cyclo[C(CHC)CCCHCHCH]* → CCHCHCHC(C)CHC* on Ru(0001); rev-vdW-DF2 (remark: this method missed its lab check); E_a from the adsorbed reactant 0.93 eV
surface reaction BH₂Br_ads → BHBr_ads + H_ads on single-crystal Mo(321); RPBE//rev-vdW-DF2; E_a from the adsorbed reactant 0.48 eV; transition-state energy referenced to the vapor-phase reactant -1.53 eV